First-principles data

palladium (space group Fm-3m) (+2.25% shear strain between [110] and [001]) was studied in EAM (force field), where its energy relative to the unstrained cell equals 1.663 meV/atom and its shear stress equals 1.603 GPa.
Within PET-OMat-S (machine-learned potential), cooperite (platinum(II) sulfide) (-1% biaxial strain in the (001) plane) is found to have an energy relative to the unstrained cell of 1.459 meV/atom and a mean in-plane stress, positive in tension of -1.259 GPa.
rock-salt sodium fluoride (space group Fm-3m) (-1% uniaxial strain along [111]) was studied in PET-OMAD-S+D3(BJ) (machine-learned potential), where its energy relative to the unstrained cell equals 0.254 meV/atom and its uniaxial stress, positive in tension equals -0.695 GPa.
Within PBEsol+D3(BJ), zinc-blende aluminum phosphide (-1.2% biaxial strain in the (001) plane) is found to have an energy relative to the unstrained cell of 2.369 meV/atom and a mean in-plane stress, positive in tension of -1.567 GPa.
zinc-blende BP (space group F-43m) (+2.4% uniaxial strain along [111], other dimensions held) was studied in PBEsol, where its energy relative to the unstrained cell equals 8.299 meV/atom and its uniaxial stress, positive in tension equals 9.460 GPa.
wurtzite Si0.5Ge0.5 (+2.4% biaxial strain in the (0001) plane) was studied in GFN1-xTB (tight binding), where its energy relative to the unstrained cell equals 12.81 meV/atom and its mean in-plane stress, positive in tension equals 3.514 GPa.
Within GFN1-xTB (tight binding), ruthenium dioxide (space group P42/mnm) (+0.75% uniaxial strain along [110]) is found to have an energy relative to the unstrained cell of 0.579 meV/atom and a uniaxial stress, positive in tension of 1.566 GPa.
Within MACE-MPA-0 (machine-learned potential), gray tin (tin) (+3% biaxial strain in the (001) plane) is found to have an energy relative to the unstrained cell of 7.593 meV/atom and a mean in-plane stress, positive in tension of 1.085 GPa.
inverse perovskite potassium auride oxide (-1.5% biaxial strain in the (001) plane) was studied in PBEsol+D3, where its energy relative to the unstrained cell equals 2.225 meV/atom and its mean in-plane stress, positive in tension equals -0.937 GPa.
Within PBEsol, wurtzite lithium iodide (+3% shear strain between [11-20] and [0001]) is found to have an energy relative to the unstrained cell of 0.380 meV/atom and a shear stress of 0.127 GPa.
KLiTe (potassium lithium telluride) (space group P4/nmm) (+2% uniaxial strain along [001], other dimensions held) was studied in vdW-DF-cx, where its energy relative to the unstrained cell equals 1.039 meV/atom and its uniaxial stress, positive in tension equals 0.565 GPa.
Within EAM (force field), omega-titanium (-0.5% uniaxial strain along [1-100]) is found to have an energy relative to the unstrained cell of 0.172 meV/atom and a uniaxial stress, positive in tension of -0.615 GPa.
lithium arsenide (space group P63/mmc) (+2% uniaxial strain along [0001]) was studied in PET-OMat-S (machine-learned potential), where its energy relative to the unstrained cell equals 1.825 meV/atom and its uniaxial stress, positive in tension equals 1.730 GPa.
rock-salt NaCl (space group Fm-3m) (-1.5% biaxial strain in the (001) plane) was studied in PBEsol, where its energy relative to the unstrained cell equals 2.795 meV/atom and its mean in-plane stress, positive in tension equals -1.079 GPa.
Within vdW-DF-cx, wurtzite zinc oxide (space group P63mc) (+1.5% uniaxial strain along [0001]) is found to have an energy relative to the unstrained cell of 1.093 meV/atom and a uniaxial stress, positive in tension of 2.188 GPa.
Within SevenNet-0 (machine-learned potential), rock-salt NbC (space group Fm-3m) (+0.75% uniaxial strain along [001]) is found to have an energy relative to the unstrained cell of 0.977 meV/atom and a uniaxial stress, positive in tension of 3.638 GPa.
Within GFN1-xTB (tight binding), carbon (space group R-3m) (+2.4% biaxial strain in the (0001) plane) is found to have an energy relative to the unstrained cell of 43.02 meV/atom and a mean in-plane stress, positive in tension of 31.49 GPa.
Within PBEsol, SrMg2Sb2 (strontium magnesium antimonide) (space group P-3m1) (+2% biaxial strain in the (0001) plane, other dimensions held) is found to have an energy relative to the unstrained cell of 7.362 meV/atom and a mean in-plane stress, positive in tension of 1.921 GPa.
Al3BN2P2 (space group P-4m2) (+1.6% uniaxial strain along [001]) was studied in LDA, where its energy relative to the unstrained cell equals 1.427 meV/atom and its uniaxial stress, positive in tension equals 2.349 GPa.
AsB2N (space group P-4m2) (+3% uniaxial strain along [110], other dimensions held) was studied in r2SCAN, where its energy relative to the unstrained cell equals 10.22 meV/atom and its uniaxial stress, positive in tension equals 11.58 GPa.
NaCl-type yttrium arsenide (-1.5% biaxial strain in the (001) plane) was studied in PET-OMat-S (machine-learned potential), where its energy relative to the unstrained cell equals 6.974 meV/atom and its mean in-plane stress, positive in tension equals -3.117 GPa.
antifluorite rubidium selenide (+0.75% biaxial strain in the (001) plane) was studied in SevenNet-0 (machine-learned potential), where its energy relative to the unstrained cell equals 0.402 meV/atom and its mean in-plane stress, positive in tension equals 0.191 GPa.
Within GFN1-xTB (tight binding), BeTe (space group F-43m) (-1% uniaxial strain along [111]) is found to have an energy relative to the unstrained cell of 1.169 meV/atom and a uniaxial stress, positive in tension of -1.762 GPa.
AsBGaN (space group P-6m2) (+1% biaxial strain in the (0001) plane, other dimensions held) was studied in PBE+D3(BJ), where its energy relative to the unstrained cell equals 4.594 meV/atom.